DFT results

## gaseous SnF(OH)2⁻, singlet, anion of: fluorodihydroxotin
ωB97X-D3(BJ) results
Hirshfeld charge of the tin atom: 0.18 e
Hirshfeld charge of the fluorine atom: -0.42 e
Hirshfeld charge of the least positive hydroxo (OH) ligand: -0.38 e
most positive Hirshfeld (stockholder) charge on a coordinated OH group: -0.37 e

## gaseous SnI3⁻, singlet, anion of: tin triiodide
ωB97X-D3(BJ) results
Hirshfeld charge of the tin atom: 0.08 e
charge on each iodine atom by Hirshfeld partitioning: -0.36 e

## gaseous Sn(vinyl)4⁻, doublet, anion of: tetravinyltin
ωB97X-D3(BJ) results
remark: the ion is at best metastable
Hirshfeld charge of the tin atom: 0.30 e
least positive Hirshfeld charge on one vinyl ligand: -0.36 e
most positive Hirshfeld charge on one vinyl ligand: -0.29 e
Hirshfeld spin population on the Sn atom: 0.46
lowest Hirshfeld spin population on one vinyl ligand: 0.02
highest Hirshfeld spin population on one vinyl ligand: 0.25

## gaseous SnF(OH)⁻, doublet, anion of: fluoro(hydroxo)tin
ωB97X-D3(BJ) results
Hirshfeld charge of the tin atom: -0.20 e
Hirshfeld charge of the fluorine atom: -0.42 e
Hirshfeld charge on the OH ligand: -0.38 e
Hirshfeld spin population on the Sn atom: 0.90
Hirshfeld spin population on the F atom: 0.04
spin population (Hirshfeld) of the hydroxido ligand: 0.06

## gaseous SnMe3(NHMe), name: trimethyl(methylamido)tin
ωB97X-D3(BJ) results
Hirshfeld charge of the tin atom: 0.56 e
Hirshfeld charge on each CH3 ligand: -0.11 e
Hirshfeld charge on the methylamido ligand: -0.20 e

## gaseous Sn(SH)⁺, singlet, cation of: (sulfanyl)tin
ωB97X-D3(BJ) results
Hirshfeld charge of the tin atom: 0.92 e
net charge on the sulfhydryl group from Hirshfeld population analysis: 0.08 e

## gaseous SnF(NH2)⁺, doublet, cation of: amidofluorotin
ωB97X-D3(BJ) results
Hirshfeld charge of the tin atom: 0.92 e
Hirshfeld charge of the fluorine atom: -0.27 e
sum of Hirshfeld atomic charges in the amido ligand: 0.35 e
Hirshfeld spin population on the Sn atom: 0.03
Hirshfeld spin population on the F atom: 0.00
Hirshfeld-integrated spin density on the amide (NH2) ligand: 0.97

## gaseous SnF4(NHMe2)⁻, doublet, anion of: (dimethylamine)tetrafluorotin
ωB97X-D3(BJ) results
Hirshfeld charge of the tin atom: 0.41 e
least positive fluorine partial atomic charge (Hirshfeld): -0.39 e
most positive Hirshfeld charge on a single F atom: -0.38 e
Hirshfeld charge on the dimethylamine ligand: 0.11 e
Hirshfeld spin population on the Sn atom: 0.65
Hirshfeld spin on each F: 0.09

## gaseous SnCl(OEt)⁻, doublet, anion of: chloro(ethoxo)tin
ωB97X-D3(BJ) results
Hirshfeld charge of the tin atom: -0.11 e
Hirshfeld charge of the chlorine atom: -0.42 e
Hirshfeld group charge q(OEt): -0.47 e
Hirshfeld spin population on the Sn atom: 0.86
Hirshfeld spin population on the Cl atom: 0.05
Hirshfeld (stockholder) spin population on the OCH₂CH₃ ligand: 0.09

## gaseous SnF4(OH2)⁺, doublet, in loosely held pieces, cation of: aquatetrafluorotin
ωB97X-D3(BJ) results
remark: DFT may falsely share the charge between the ion's pieces
Hirshfeld charge of the tin atom: 1.10 e
least positive fluorine partial atomic charge (Hirshfeld): -0.20 e
most positive Hirshfeld charge on a single F atom: -0.14 e
Hirshfeld spin population on the Sn atom: 0.00
Hirshfeld spin on each F: 0.00

## gaseous SnMe3(NSi2H6), name: (disilylamido)trimethyltin
ωB97X-D3(BJ) results
Hirshfeld charge of the tin atom: 0.58 e
Hirshfeld charge on each CH3 ligand: -0.10 e
Hirshfeld charge on the disilylamido ligand: -0.30 e

## gaseous SnH(OH)2, name: hydridodihydroxotin
ωB97X-D3(BJ) results
Hirshfeld charge of the tin atom: 0.52 e
Hirshfeld net atomic charge of the lone H substituent at the central Sn: -0.06 e
Hirshfeld charge of the least positive hydroxo (OH) ligand: -0.24 e
most positive Hirshfeld (stockholder) charge on a coordinated OH group: -0.22 e
Hirshfeld spin population on the Sn atom: 0.64
Hirshfeld spin population ρ_spin of the single-atom H substituent on the central Sn: 0.16

## gaseous SnBr2⁻, doublet, anion of: tin dibromide
ωB97X-D3(BJ) results
Hirshfeld charge of the tin atom: -0.16 e
charge on each bromine atom by Hirshfeld partitioning: -0.42 e
Hirshfeld spin population on the Sn atom: 0.88
Hirshfeld spin on each Br: 0.06

## gaseous SnMeI, name: iodo(methyl)tin
ωB97X-D3(BJ) results
Hirshfeld charge of the tin atom: 0.36 e
net Hirshfeld charge on the Me ligand: -0.16 e
Hirshfeld charge of the iodine atom: -0.20 e

## gaseous SnMe3(OAc), name: (acetato)trimethyltin
ωB97X-D3(BJ) results
Hirshfeld charge of the tin atom: 0.59 e
least positive Hirshfeld charge on one methyl ligand: -0.11 e
maximum Hirshfeld charge on a single methyl ligand: -0.09 e
Hirshfeld charge on the acetato ligand: -0.30 e

## gaseous Sn(allyl)Cl3⁻, doublet, in loosely held pieces, anion of: (allyl)trichlorotin
ωB97X-D3(BJ) results
Hirshfeld charge of the tin atom: 0.20 e
least positive chlorine partial atomic charge (Hirshfeld): -0.39 e
most positive Hirshfeld charge on a single Cl atom: -0.35 e
Hirshfeld spin population on the Sn atom: 0.01
lowest spin population on an individual chlorine atom from Hirshfeld analysis: 0.00
highest Cl Hirshfeld spin population: 0.01

## gaseous SnH2(OMe)2⁺, doublet, cation of: dihydridodimethoxotin
ωB97X-D3(BJ) results
Hirshfeld charge of the tin atom: 0.78 e
stockholder (Hirshfeld) charge on each H atom attached solely to the central Sn: 0.00 e
minimum Hirshfeld charge of any OMe ligand: -0.12 e
max q_Hirshfeld(OMe ligand): 0.35 e
Hirshfeld spin population on the Sn atom: 0.01
Hirshfeld Nα − Nβ for each terminal H on the central Sn: 0.01

## gaseous Sn(O2CH)2, name: bis(formato)tin
ωB97X-D3(BJ) results
Hirshfeld charge of the tin atom: 0.55 e
Hirshfeld charge on each formato ligand: -0.28 e

## gaseous SnF⁺, singlet, cation of: tin monofluoride
ωB97X-D3(BJ) results
Hirshfeld charge of the tin atom: 1.22 e
Hirshfeld charge of the fluorine atom: -0.22 e

## gaseous SnMe3(acac)⁻, doublet, anion of: (acetylacetonato)trimethyltin
ωB97X-D3(BJ) results
Hirshfeld charge of the tin atom: 0.59 e
least positive Hirshfeld charge on one methyl ligand: -0.27 e
maximum Hirshfeld charge on a single methyl ligand: -0.20 e
stockholder (Hirshfeld) charge of the coordinated acetylacetonate: -0.92 e
Hirshfeld spin population on the Sn atom: 0.02
Hirshfeld fragment spin population per methyl ligand: 0

## gaseous SnEtCl3, name: trichloro(ethyl)tin
ωB97X-D3(BJ) results
Hirshfeld charge of the tin atom: 0.55 e
Hirshfeld (stockholder) charge of the coordinated ethyl group: 0.00 e
charge on each chlorine atom by Hirshfeld partitioning: -0.18 e

## gaseous SnH2Br⁺, singlet, cation of: bromodihydridotin
ωB97X-D3(BJ) results
Hirshfeld charge of the tin atom: 0.88 e
charge on each hydrogen atom by Hirshfeld partitioning: 0.03 e
Hirshfeld charge of the bromine atom: 0.07 e